Computed values

PBEsol gives AuPt<sub>2</sub>Zn (I-4m2) (biaxially strained by -3% in the (001) plane) a mean density of states in a window of roughly ±0.2 eV centred on E<sub>F</sub> of 0.715 states/eV per atom, a ⟨v<sub>F</sub>⟩ of 3.932 10⁵ m/s, an E<sub>strained</sub> − E<sub>unstrained</sub> of 14.91 meV/atom and a direction-averaged in-plane stress σ<sub>ip</sub> (positive for tension) of -5.294 GPa.

rSCAN predicts that Hf2CS (R-3m) (on the lattice of Hf2CSe) has a mean density of states in a window of roughly ±0.2 eV centred on E<sub>F</sub> of 0.312 states/eV per atom and a ⟨v<sub>F</sub>⟩ of 3.914 10⁵ m/s.

PBEsol gives Zr2VFe3 (R-3m) (at 4 GPa) a mean density of states in a window of roughly ±0.2 eV centred on E<sub>F</sub> of 0.970 states/eV per atom, a spin polarization P close to the Fermi level of -24.67 % and a largest local magnetic moment (spin contribution) of 0.831 μ_B.

HSE06 gives ZrIr<sub>2</sub>Zn (P4/mmm) (biaxially strained by -0.75% in the (110) plane) a mean density of states in a window of roughly ±0.2 eV centred on E<sub>F</sub> of 0.143 states/eV per atom, an E<sub>strained</sub> − E<sub>unstrained</sub> of 2.198 meV/atom and a direction-averaged in-plane stress σ<sub>ip</sub> (positive for tension) of -3.160 GPa.

LDA predicts that BaRuFeSe<sub>6</sub> (P312) has a mean density of states in a window of roughly ±0.2 eV centred on E<sub>F</sub> of 0.636 states/eV per atom, a spin polarization P close to the Fermi level of 9.22 % and a largest local magnetic moment (spin contribution) of 1.426 μ_B.

r2SCAN gives CaAuInGa (C2/m) (under 1.5 GPa) a mean density of states in a window of roughly ±0.2 eV centred on E<sub>F</sub> of 0.289 states/eV per atom.

r²SCAN+SOC gives NiGe (P6/mmm) a mean density of states in a window of roughly ±0.2 eV centred on E<sub>F</sub> of 0.606 states/eV per atom.

vdW-DF-cx predicts that ordered Ta<sub>0.5</sub>Nb<sub>0.5</sub>SiP (P4mm) has a mean density of states in a window of roughly ±0.2 eV centred on E<sub>F</sub> of 0.239 states/eV per atom.

LDA predicts that VIr<sub>2</sub>Zn (P4/mmm) has a mean density of states in a window of roughly ±0.2 eV centred on E<sub>F</sub> of 0.733 states/eV per atom and a ⟨v<sub>F</sub>⟩ of 5.120 10⁵ m/s.

r2SCAN predicts that MgHg<sub>2</sub>SSe<sub>2</sub> (P3m1) has a mean density of states in a window of roughly ±0.2 eV centred on E<sub>F</sub> of 0.335 states/eV per atom.

HSEsol gives AgHfPd<sub>2</sub> (P4/mmm) a mean density of states in a window of roughly ±0.2 eV centred on E<sub>F</sub> of 0.247 states/eV per atom and a ⟨v<sub>F</sub>⟩ of 8.291 10⁵ m/s.

WC gives TaAgCu2 (I4/mmm) (on the lattice of TaRuCu2) a mean density of states in a window of roughly ±0.2 eV centred on E<sub>F</sub> of 0.850 states/eV per atom and a ⟨v<sub>F</sub>⟩ of 3.079 10⁵ m/s.

BEEF-vdW gives MoCu<sub>2</sub> (P6/mmm) a mean density of states in a window of roughly ±0.2 eV centred on E<sub>F</sub> of 0.976 states/eV per atom and a ⟨v<sub>F</sub>⟩ of 2.861 10⁵ m/s.

MS2 predicts that ScCuSn (P6<sub>3</sub>mc) has a mean density of states in a window of roughly ±0.2 eV centred on E<sub>F</sub> of 0.186 states/eV per atom.

TASK gives AuMgBi (F-43m) (under 3 GPa) a mean density of states in a window of roughly ±0.2 eV centred on E<sub>F</sub> of 0.120 states/eV per atom.

MS-B86bl predicts that La<sub>3</sub>ScS<sub>4</sub> (Cmmm) has a mean density of states in a window of roughly ±0.2 eV centred on E<sub>F</sub> of 0.523 states/eV per atom.

r2SCAN predicts that TaNb2Ti2Mo (Cmmm) has a mean density of states in a window of roughly ±0.2 eV centred on E<sub>F</sub> of 1.462 states/eV per atom.

MN15-L predicts that L12 NiPt<sub>3</sub> (remark: doubtful: the run may have ended in a false, metastable or unconverged electronic or spin state) has a mean density of states in a window of roughly ±0.2 eV centred on E<sub>F</sub> of 2.021 states/eV per atom and a ⟨v<sub>F</sub>⟩ of 2.363 10⁵ m/s.

PBEsol gives Ta<sub>2</sub>TiSiC<sub>4</sub> (P3m1) a mean density of states in a window of roughly ±0.2 eV centred on E<sub>F</sub> of 0.444 states/eV per atom, a Hill-averaged shear modulus G<sub>H</sub> of 75.36 GPa, a VRH-averaged elastic modulus E of 201.0 GPa, an elastic stiffness constant C<sub>11</sub> of 321.3 GPa, an elastic stiffness constant C<sub>12</sub> of 128.3 GPa and an elastic stiffness constant C<sub>13</sub> of 142.3 GPa.

LDA predicts that LaCu<sub>2</sub>AsP (I4mm) has a mean density of states in a window of roughly ±0.2 eV centred on E<sub>F</sub> of 0.332 states/eV per atom.

HSE06 predicts that Au<sub>2</sub>Sb (P6<sub>3</sub>/mmc) has a mean density of states in a window of roughly ±0.2 eV centred on E<sub>F</sub> of 0.300 states/eV per atom.

r2SCAN predicts that Mo2Si (I4/mcm) (+5.4% shear strain between [100] and [001]) has a mean density of states in a window of roughly ±0.2 eV centred on E<sub>F</sub> of 0.745 states/eV per atom, an E<sub>strained</sub> − E<sub>unstrained</sub> of 19.41 meV/atom and a shear stress component of 7.944 GPa.

PBEsol predicts that PdPtNi<sub>2</sub>GeSi (P4mm) (-2.4% [110] uniaxial strain, lateral dimensions fixed) has a mean density of states in a window of roughly ±0.2 eV centred on E<sub>F</sub> of 0.175 states/eV per atom, an E<sub>strained</sub> − E<sub>unstrained</sub> of 8.180 meV/atom and a σ<sub>uniaxial</sub> (tensile > 0) of -8.841 GPa.

BLYP gives Ir5Pt (Cmmm) (+2% biaxial strain in the (001) plane) a mean density of states in a window of roughly ±0.2 eV centred on E<sub>F</sub> of 1.078 states/eV per atom.

r²SCAN+D3(BJ) gives Cu2GaAl2 (P-3m1) a mean density of states in a window of roughly ±0.2 eV centred on E<sub>F</sub> of 0.252 states/eV per atom.

MS-B86bl gives In<sub>3</sub>P<sub>2</sub>As (P-3m1) (+0.5% axial strain in the [0001] direction) a mean density of states in a window of roughly ±0.2 eV centred on E<sub>F</sub> of 0.456 states/eV per atom.

HSE06 predicts that ScPtCu (Cmcm) has a mean density of states in a window of roughly ±0.2 eV centred on E<sub>F</sub> of 0.466 states/eV per atom.

M11-L gives Ra<sub>2</sub>ZnSO<sub>6</sub> (Fm-3m) a mean density of states in a window of roughly ±0.2 eV centred on E<sub>F</sub> of 0.370 states/eV per atom.

PBEsol predicts that Sn<sub>4</sub>S<sub>5</sub> (I4/m) (biaxially strained by +2.4% in the (110) plane, cell otherwise fixed) has a mean density of states in a window of roughly ±0.2 eV centred on E<sub>F</sub> of 0.452 states/eV per atom, an E<sub>strained</sub> − E<sub>unstrained</sub> of 10.17 meV/atom and a direction-averaged in-plane stress σ<sub>ip</sub> (positive for tension) of 2.691 GPa.

PBEsol predicts that CdGdPtGe<sub>2</sub> (I-4m2) has a mean density of states in a window of roughly ±0.2 eV centred on E<sub>F</sub> of 0.348 states/eV per atom, a spin polarization P close to the Fermi level of -36.55 %, a Hill-averaged shear modulus G<sub>H</sub> of 41.98 GPa, a VRH-averaged elastic modulus E of 111.4 GPa, an elastic stiffness constant C<sub>11</sub> of 151.2 GPa and an elastic stiffness constant C<sub>12</sub> of 74.01 GPa.

r²SCAN+D3(BJ) predicts that Ba<sub>2</sub>IrCu (R3m) (under 2 GPa) has a mean density of states in a window of roughly ±0.2 eV centred on E<sub>F</sub> of 0.394 states/eV per atom.

r²SCAN+D3(BJ)+SOC gives KPtF<sub>6</sub> (R-3) (remark: doubtful: the average over energy may be far from the value at the Fermi level itself, and can even change the other way) a mean density of states in a window of roughly ±0.2 eV centred on E<sub>F</sub> of 0.703 states/eV per atom.